Simulation summary

TlPbBr2Cl (Cmcm)
functional: HSE06 hybrid DFT
theoretical least direct gap: 3.51 eV
theoretical band gap with spin-orbit coupling: 2.83 eV
theoretical least direct gap with spin-orbit coupling: 2.83 eV